Calculations on HfZr<sub>3</sub>Ga<sub>4</sub> (Cm) with DFT (PBEsol) (remark: without LO-TO splitting) yield a highest Γ-point phonon frequency of 258 1/cm.